With transition-state theory on optB88-vdW//r²SCAN+rVV10, we obtain for the reaction Ru(acac)2(CO)2 → Ru(acac)2(CO)* + CO (Ru(acac)2(CO)2 = bis(acetylacetonato)dicarbonylruthenium) at a full inhibitor layer of (dimethylamino)trimethylsilane (bound by SiMe3(NMe2) + H* → SiC3H9* + C2H7N; 2.8 per nm²), less one molecule per cell, on OH-terminated amorphous SiO₂ (4.1 OH nm⁻²) (supercell area 1.45 nm², p_gas = 10 Pa) (remark: not checked against measurements; an unconfirmed saddle; crowded by its periodic images; one patch of a glass that a learned potential made; the slab has a lower form; with estimated vibrations) a common logarithm of the net per-site reaction rate in s⁻¹ at 150 °C, competition from other reactions ignored of -15.9, a common logarithm of the net per-site reaction rate in s⁻¹ at 250 °C, competition from other reactions ignored of -13.6 and a common logarithm of the net per-site reaction rate in s⁻¹ at 350 °C, competition from other reactions ignored of -12.0.